Computed values

PBEsol on HSE06 geometries predicts that a nitrogen atom occupying an oxygen lattice site complexed with a vacant indium site (N_O–Va_In) in bixbyite In2O3 [Ia-3] (charge 0, spin 1, on the In site with 6 O at a mean 2.19 Å, about C1 symmetry, nucleus: In with 5 O at 2.12 to 2.16 Å, 3.42 Å from the atom with the most spin) has an indium-115 quadrupole coupling constant eQV_zz/h of 238 MHz and a local spin population from Voronoi analysis of 0.014 electrons.